Simulation summary

1. orthorhombic MoTa3 (No. 71): MS0 near-Fermi-level density of states (DOS, window half-width ≈ 0.2 eV) 0.912 states/eV per atom, avg. Fermi velocity vF 5.007 10⁵ m/s
2. tetragonal Cu3ScY2 (No. 123): r2SCAN near-Fermi-level density of states (DOS, window half-width ≈ 0.2 eV) 0.574 states/eV per atom, directionally averaged bare plasma frequency 5.057 eV, in-plane Drude plasma frequency 5.273 eV, Drude plasma energy ħω_p along the c axis 4.593 eV, directionally averaged resistivity–mean free path product 11.21 10⁻¹⁶ Ω m², in-plane ρλ product 10.38 10⁻¹⁶ Ω m²
3. rhombohedral CSi7 (No. 146): HSE06 near-Fermi-level density of states (DOS, window half-width ≈ 0.2 eV) 0.048 states/eV per atom
4. tetragonal NiSn2YZn (No. 119): mTASK near-Fermi-level density of states (DOS, window half-width ≈ 0.2 eV) 0.210 states/eV per atom
5. Pd3Au (I4/mmm), -2.25% biaxial strain in the (100) plane, other dimensions held: HSE06 near-Fermi-level density of states (DOS, window half-width ≈ 0.2 eV) 0.923 states/eV per atom, avg. Fermi velocity vF 3.973 10⁵ m/s, E(ε) − E(0) 17.63 meV/atom, average in-plane stress (tensile positive) -8.439 GPa
6. tetragonal AsHf2Nb (No. 123): rSCAN near-Fermi-level density of states (DOS, window half-width ≈ 0.2 eV) 0.518 states/eV per atom, avg. Fermi velocity vF 4.429 10⁵ m/s
7. orthorhombic B2FeMn (No. 38), (001) biaxial strain, ε = +1.5%: PBEsol near-Fermi-level density of states (DOS, window half-width ≈ 0.2 eV) 0.541 states/eV per atom, avg. Fermi velocity vF 2.936 10⁵ m/s, near-EF spin polarization -37.56 %, maximum site-projected spin moment 1.634 Bohr magnetons, E(ε) − E(0) 5.941 meV/atom, average in-plane stress (tensile positive) 7.969 GPa
8. CuNi2Co3 (P4/mmm): OFR2 near-Fermi-level density of states (DOS, window half-width ≈ 0.2 eV) 0.843 states/eV per atom, near-EF spin polarization -65.63 %, maximum site-projected spin moment 1.802 Bohr magnetons